The F_O–Vac_Ga pair in beta-Ga2O3 (space group C2/m, no. 12) (charge 0, spin 1, on the Ga site with 4 O at a mean 1.84 Å and the O site with 3 Ga at a mean 1.91 Å, about C1 symmetry) was studied in DD-PBE0 on HSE06 geometries, where its net spin on all the F atoms equals 0.00 electrons, its net spin on all the Ga atoms equals -0.04 electrons and its net spin on all the O atoms equals 2.04 electrons. the gas-phase dissociative ionization e⁻ + SiCpF2 → SiF2⁺ + Cp + 2 e⁻ was studied in B2GP-PLYP-D3(BJ)//ωB97X-D3(BJ) (remark: not checked against measurements), where its thermochemical threshold energy at 0 K equals 11.73 eV. Within r2SCAN+rVV10, a 5-atom Cu cluster on TiN(111) terminated by a complete O layer at the positions of the next N layer (lowest heaped or upright form) (remark: an idealized termination) is found to have a shortest Cu-Cu distance within the cluster of 2.32 Å, a shortest distance to a surface O atom of 1.89 Å, a net Bader charge on the cluster of 1.37 e, a net Hirshfeld spin moment on the cluster of 0.6 μB and an adhesion energy against the free cluster frozen in this shape (positive if bound) of 4.36 eV. Within DFT (r2SCAN), a-InGaZnO4 (cooled at 270 K/ps) with interstitial O (at a site where it rests at charge 0 as a peroxide ion, with O bonded to In at 2.17 Å, In at 2.23 Å, In at 2.24 Å, and O bonded to Ga at 1.90 Å, In at 2.25 Å) (remark: a learned potential made the glass; not checked against measurements, and a related check on crystals missed; a single hole may be bound too weakly; one site in one model; a lower form of another sort isn't counted) is found to have an effective correlation energy U of -0.58 eV. Within TASK on r2SCAN geometries, 1.3×10²¹ cm⁻³ Ge-doped SiC (polytype 4H, P63mc, C-site dopant fraction 2.78%) (periodic array of neutral dopants, site beside 4 Si (quasi-cubic), at the undoped r2SCAN lattice, site symmetry 3m, no spin-orbit coupling) (remark: not checked against measurements; another form is close in energy, and other methods may prefer it) is found to have a band velocity relative to the undoped band's (corrected for the array's band folding, conduction band, at the level that one electron per dopant would reach) of 0.99, a spectral weight kept by the unfolded band (conduction band, at the level that one electron per dopant would reach) of 95 %, a share of the band on Ge (conduction band, at the level that one electron per dopant would reach) of 1.8 % and a share of the band on the replaced atom before doping (conduction band, at the level that one electron per dopant would reach) of 1.1 %. Within DFT (r2SCAN), Ge-doped wurtzite AlN with Ge on 6.25% of cation sites and charge-compensating vacancies on 2.08% of cation sites (stress-free, one quasi-random Al44Ge3N48 cell, uniform polarization reversal through the layered hexagonal structure) (remark: the same calculation in r2SCAN+rVV10 missed its lab check; real films switch at far lower fields) is found to have an intrinsic coercive field from the path's steepest slope (forward) of 31.9 MV/cm and an intrinsic coercive field from the path's steepest slope (backward) of 31.7 MV/cm. Within r2SCAN+rVV10//rev-vdW-DF2, the surface step [AlH(Me-amd)]_ads → [AlH]_ads + [Me-amd]_ads on the Al/Co-terminated (110) facet of CoAl (Me-amd: N,N'-dimethylacetamidinate) (remark: the same calculation in rev-vdW-DF2 missed its lab check; the slab's lower magnetic state isn't used) is found to have an activation barrier from the adsorbed reactant of 1.43 eV. Within CCSD(T)//ωB97X-D3(BJ), the gas-phase dissociative ionization e⁻ + AlCl3(OH2) → AlCl2(OH2)⁺ + Cl + 2 e⁻ (remark: not checked against measurements) is found to have a thermochemical threshold energy at 0 K of 11.53 eV. An ordered monolayer of the alkyne C10H18 (R-C≡CH → RCC* + ½ H2, R = octyl) on bare Au(111) substrate (5.49 molecules per nm², 2 per cell) was studied in rev-vdW-DF2 (remark: this kind of calculation missed its lab check; such tilts were far too large; without the herringbone reconstruction), where its mean tilt of the tails from the surface normal equals 17.5 degrees. the gas-phase reaction CoCp(CO)(SMe2) → CoCp(SMe2) + CO was studied in r2SCAN-D4//PBE0-D3(BJ) (remark: this method missed its lab check; a ground state's spin is unsure), where its bond dissociation enthalpy at 298 K equals 195.9 kJ/mol. Within HSE06 on r2SCAN geometries, a metal with a share of the trapped electrons at an O vacancy holding one H (charge -1; with two electrons trapped on metals) in a-InGaZnO (In:Ga:Zn = 4:2:3) (remark: such values missed their lab check, which had only other elements; a learned potential made the glass; most sites may ionize in a larger cell; some sites include a lasting rearrangement of the glass; most sites are probably less stable than at charge +1) is found to have a size of the quadrupole coupling C_Q of ¹¹⁵In (mean over 18 sites where that is In) of 278 MHz, a size of the quadrupole coupling C_Q of ¹¹⁵In (lowest of 18 sites where that is In) of 131 MHz, a size of the quadrupole coupling C_Q of ¹¹⁵In (highest of 18 sites where that is In) of 478 MHz, a scatter (1σ) of the size of the quadrupole coupling C_Q of ¹¹⁵In (over 18 sites where that is In) of 88 MHz, a size of the quadrupole coupling C_Q of ¹¹⁵In (mean over the 6 sites where it's bonded to 3 O) of 320 MHz and a size of the quadrupole coupling C_Q of ¹¹⁵In (mean over the 3 sites where it's bonded to 3 O and 1 H) of 305 MHz. antipolar orthorhombic (Pbca) ZrO2 with Ca on 3.12% of the cation sites and compensating vacancies on 1.56% of the O sites (clamped to the polar phase's (111) plane at +2% biaxial strain, in its own lowest orientation, one quasi-random Zr31CaO63 cell) was studied in HSE06 on r2SCAN+rVV10 geometries (remark: not checked against measurements), where its energy relative to the polar Pca21 film equals 5.9 meV per formula unit.